Simulation summary

When PtZrSi (space group Pnma, No. 62) is calculated with hybrid DFT (HSE06), the bandgap calculated with spin–orbit coupling (SOC) is 0.00 eV.
When Y2PtAg (space group Pmc21) is calculated with DFT (r2SCAN), the bandgap calculated with spin–orbit coupling (SOC) is 0.00 eV.
We ran DFT (r2SCAN) on MgZr2Ta (space group Pmmm) and found that its bandgap calculated with spin–orbit coupling (SOC) is 0.00 eV.
We ran r2SCAN+rVV10 on PaNaTe$_{2}$ (space group R-3m, No. 166) and found that its bandgap calculated with spin–orbit coupling (SOC) is 0.00 eV.
We ran r2SCAN+rVV10 on Ir$_{2}$SnTe$_{6}$ (space group C2/m, No. 12) and found that its bandgap calculated with spin–orbit coupling (SOC) is 0.00 eV.
When CoMn$_{2}$Hf$_{3}$ (space group Pmmm, No. 47) is calculated with DFT (r2SCAN), the bandgap calculated with spin–orbit coupling (SOC) is 0.00 eV.
We ran DFT (r2SCAN) on Pt$_{3}$W (space group I4/mmm, No. 139) and found that its bandgap calculated with spin–orbit coupling (SOC) is 0.00 eV.
When ZnTiHf (space group P4/mmm, No. 123) is calculated with DFT (r2SCAN), the bandgap calculated with spin–orbit coupling (SOC) is 0.00 eV.
We ran hybrid DFT (HSE06) on Pb4MgTi2WO12 (space group I4/mmm) and found that its bandgap calculated with spin–orbit coupling (SOC) is 3.05 eV.
When Ag2PbRuBr8 (space group P2/m) is calculated with r2SCAN+rVV10, the bandgap calculated with spin–orbit coupling (SOC) is 0.00 eV.
We ran DFT (r2SCAN) on Au$_{4}$PtCa$_{5}$ (space group P4/mmm, No. 123) and found that its bandgap calculated with spin–orbit coupling (SOC) is 0.00 eV.
We ran DFT (r2SCAN) on Hf$_{2}$YbH$_{7}$ (space group I4mm, No. 107) and found that its bandgap calculated with spin–orbit coupling (SOC) is 0.00 eV.